| Formula | Space group | Case | Theory | Remark | Result |
|---|---|---|---|---|---|
| monolayer puckered SnS (free-standing) containing Zn_Sn | - | - | dielectric-dependent range-separated hybrid r²SCAN | depends on the cell's size; one charge is never the lowest in HSE06 (negative U); an unsure charge correction; such values missed their lab check | transition level above valence band (+2/+1) 0.64 eV; transition level below conduction band (+2/+1) 2.45 eV; transition level relative to the vacuum level (+2/+1) -5.04 eV |
| Ru2Si | Pnma | O interstitial (O_i) | RPBE + defect scattering theory | not checked against measurements | residual resistivity in the dilute limit (averaged over directions) 34.4 μΩ cm per at.% |
| hexafluorobutadiene adsorbed on bare anatase TiO2(101) | - | coverage 0.86 per nm², intact | HSE06-D3//r²SCAN+rVV10 | not checked against measurements; at best metastable, as a reacted form is lower in r2SCAN+rVV10 | adsorption energy (negative if bound) -0.72 eV |
| bare W(110) | - | reaction Mo(NtBu)2(NMe2)2 → Mo(NtBu)(NMe2)2* + NtBu* (Mo(NtBu)2(NMe2)2 = bis(tert-butylimido)bis(dimethylamido)molybdenum) at a full inhibitor layer of trimethoxy(propyl)silane (bound by Si(nPr)(OMe)3 → SiC5H13O2* + CH2O* + ½ H2; 2.0 per nm²), less one molecule per cell,, 1.48 nm² cell | r²SCAN+rVV10 | the reference layer relaxed to a lower form | Bader charge of the reacting W atom at the transition state 0.19 e; Bader charge of the reacting Mo atom at the transition state 1.57 e; Bader charge of the reacting N atom at the transition state -1.27 e |
| amorphous oxide with a metal composition of In:Ga:Zn = 4:2:3 | - | O atom (bonded to 2 In and 2 Zn at 2.02 to 2.14 Å), melt-quench model no. 6, without defects | r2SCAN | such values missed their lab check; a learned potential made the glass | quadrupole coupling C_Q of ¹⁷O -2.74 MHz; field-gradient asymmetry η 0.75 |
| InGaZnO4 in the amorphous phase | - | O atom (bonded to 2 In and 1 Ga at 1.84 to 2.17 Å), melt-quench model no. 4, without defects | r²SCAN with semicore states | such values missed their lab check; a learned potential made the glass | quadrupole coupling C_Q of ¹⁷O 5.39 MHz |
| the aqueous cleavage of the Ge-O bond of GeF3-OGe(OH)3 (a cluster model of GeO2) by H2O2 (keeping its O-O bond) | - | 3 further explicit waters, etchant at 1 mol/L, associative path | ωB97M-V/SMD//B3LYP-D4 | this method missed its lab check | gas-phase electronic part of the Gibbs energy barrier at 25 °C 47.3 kJ/mol; continuum solvation part of the Gibbs energy barrier at 25 °C -7.7 kJ/mol; zero-point part of the Gibbs energy barrier at 25 °C 1.5 kJ/mol; thermal enthalpy part of the Gibbs energy barrier at 25 °C -3.3 kJ/mol; entropic (-TΔS) part of the Gibbs energy barrier at 25 °C 5.6 kJ/mol |
| native oxide of molybdenum, modeled as amorphous MoO3 with 4.1 OH per nm² | - | tetrakis(ethylmethylamido)hafnium adsorbed, 1.46 nm² periodic slab model | HSE06-D3(BJ)//r²SCAN+rVV10 | not checked against measurements; an electron probably moves on adsorption; one patch of a glass that a learned potential made | molecular adsorption energy (negative if bound) -2.11 eV |
| decomposition HCO* → CO* + H* over Al-terminated γ-TiAl(110) | - | - | r²SCAN+rVV10//rev-vdW-DF2 | not checked against measurements; the slab's lower magnetic state isn't used | reaction energy (each species adsorbed separately) -0.23 eV |
| the fcc Cu(111) / 7.5 F atoms per nm² / fcc Cu(111) junction | - | listed from the bottom up, close-packed rows parallel, the two leads twinned | PBEsol + Landauer transport | the same calculation in r2SCAN missed its lab check on sharp joins of pure metals; an idealized interface | specific resistance 1.05 fΩ m²; mean electron reflection probability 54.0 %; Landauer conductance per area 0.5123 ×10¹⁵ S/m² |
| the transition state of the gas-phase reaction HfCp2Cl2 + Si(O)(OSiH3)2 → Hf(OSi(OSiH3)2(cyclo[CHCHCHCHCH]))CpCl2 | - | singlet path; second reactant: a molecular model of a silanone, which is an Si=O; surface modeled: silica | ωB97X-D3(BJ) | - | Hf-C distance (breaking bond) 2.32 Å; Hf-C Mayer bond order (breaking bond) 0.74; Hf-O distance (forming bond) 3.49 Å; Hf-O Mayer bond order (forming bond) 0.11; Si-C distance (forming bond) 1.97 Å; Si-C Mayer bond order (forming bond) 0.67 |
| AlN(0001), with NH2 on three in four of the top Al atoms and NH3 on the rest | - | reaction N-H* + MoO2Cl2 → N-MoO2Cl* + HCl, 1.00 nm² cell | ωB97M-V//r²SCAN+rVV10 | r2SCAN+rVV10 missed its lab check on barriers; a higher saddle may lie on the way; a lower path may exist; other bonds change too; the polar slab has an unscreened field; the saddle may be that of another motion | transition-state energy (relative to the separated reactants) -0.04 eV |
| Si(110) with top-site H termination (one H per top Si atom) and 2.4 Br per nm² substituted for H | - | reaction H(surface) + 1/2 Br2(g) → Br(surface) + 1/2 H2(g), in-plane supercell area: 1.25 nm2 | RPBE//r²SCAN+rVV10 | r2SCAN+rVV10 missed its lab check on metals | mean reaction energy (from zero up to this coverage) -1.03 eV |
| Nb3Br8 | R-3m | - | rev-vdW-DF2 | not checked against measurements; open d shells are described poorly without a U | harmonic enthalpy of formation at 298 K (from solid Nb and Br2 gas at 1 bar) -1.175 eV/atom |
| bare C54-phase TiSi2(001) | - | H2O adsorbed on a full inhibitor layer of (dimethylamino)trimethylsilane (bound by SiMe3(NMe2) → SiC3H9* + C2H6N*; 1.3 per nm²), 1.57 nm² periodic slab model | transition-state theory on optB88-vdW//r²SCAN+rVV10 | r2SCAN+rVV10 missed its lab check on layers' densities and losses; the slab has a lower form | Arrhenius activation energy of molecular desorption (250 °C) 0.54 eV; log10 of the rate constant of molecular desorption in s⁻¹ (150 °C) 9.3; log10 of the rate constant of molecular desorption in s⁻¹ (250 °C) 10.5; log10 of the rate constant of molecular desorption in s⁻¹ (350 °C) 11.3; log10 of the rate constant of molecular desorption in s⁻¹ (450 °C) 11.9 |
| unsupported ultrathin film of rutile-phase GeO2 (P42/mnm) consisting of 4 cation planes parallel to (110) | - | 2×1 in-plane cell, uptake of 2 H2O per face per 36 Å² | r²SCAN+rVV10 | not checked against measurements | spacing between cation layers 1 and 2 (counted from the surface, mean of both faces) 3.115 Å; spacing between cation layers 2 and 3 (counted from the surface, mean of both faces) 3.112 Å |